Calculated properties

| Crystal | Symmetry | Case | Functional | Remark | Result |
|---|---|---|---|---|---|
| monoclinic ordered TiGe<sub>0.25</sub>Si<sub>0.75</sub>(100) slab | #11 | - | r2SCAN | - | work function 3.9 eV |
| orthorhombic Mg<sub>3</sub>Sc<sub>7</sub>N<sub>9</sub> | #38 | - | HSE06 | - | computed least direct gap 0.55 eV |
| trigonal magnesium hexafluorostannate | #163 | - | r²SCAN+rVV10, without spin-orbit coupling, over all directions | - | mean electron effective mass 0.64 electron masses |
| monoclinic Ac<sub>2</sub>MgHfTe<sub>6</sub>(10-2) slab | #14 | - | r²SCAN+rVV10 | - | surface energy 0.6 J/m² |
| orthorhombic Ge<sub>2</sub>Si(013) slab | #51 | - | r2SCAN | - | surface energy 1.2 J/m² |
| orthorhombic Al<sub>6</sub>Zr<sub>20</sub>N<sub>15</sub> | #38 | - | PBEsol | - | shear modulus 117 GPa; Young's modulus 292 GPa |
| orthorhombic BeAl<sub>2</sub>SnAs<sub>4</sub> | #31 | - | r²SCAN+rVV10 | - | net magnetic moment 0.0 μB per atom |
| hexagonal InAl<sub>11</sub>O<sub>17</sub> | #194 | - | r2SCAN | - | shear modulus 84 GPa; Young's modulus 217 GPa |
| monoclinic Sr<sub>26</sub>Zn<sub>12</sub>HfO<sub>40</sub>(100) slab | #8 | - | r2SCAN | - | surface energy 0.8 J/m² |
| Ag12AuV11F72 | P2/m | - | HSE06 | - | computed band gap with spin-orbit coupling 1.90 eV |
| Ba₃₅GdGe₁₅SiO₄ | Pm | - | r2SCAN | - | volume 36 Å³ per atom |
| hexagonal PtTl<sub>2</sub> | #194 | - | r2SCAN | - | formation energy 0.0 eV per atom |
| orthorhombic Hf<sub>3</sub>Co<sub>4</sub>Si<sub>4</sub> | #71 | - | r2SCAN | - | largest atomic moment 0.56 μB; magnetisation 0.15 T; size of the spin polarisation at Fermi level 1 %; lead of parallel spins over the best other order 6 meV per magnetic atom |
| rhombohedral Sc<sub>4</sub>C<sub>2</sub>SBr | #166 | - | r2SCAN | - | density 4.06 g/cm³; energy above competing phases -17 meV/atom; cohesive energy 5.84 eV/atom; states at Fermi level 0.23 per eV per atom |
| tetragonal Zr<sub>5</sub>Ge<sub>2</sub>Si | #140 | - | r2SCAN | - | shear modulus 61 GPa; Young's modulus 159 GPa |
| ReTe3 | I4mm | (101) surface | r²SCAN+rVV10 | perhaps lowered by a distortion | surface energy 0.1 J/m² |